NbSn2Se6 in C2/m
functional: r²SCAN+D3(BJ)
energy of formation: -0.57 eV per atom